[DFT (PBE)] Hf₂Ti₂P₃ (hafnium titanium phosphide) (space group R3, rhombohedral): unit-cell parameter a = 10.84 Å, lattice parameter c = 6.656 Å